Q: What does rev-vdW-DF2 give for a bilayer of H-WSeTe (Se-W-Te from the bottom) on H-WSeTe (Te-W-Se from the bottom) in AbA AcA stacking (site letters run upward through the stack, cations lowercase and anions uppercase) (remark: not checked against measurements; sensitive to the choice of valence shells)?
A: The energy relative to AbA BaB stacking is 80.98 meV per unit cell and the interlayer spacing between the facing atomic planes is 3.740 Å.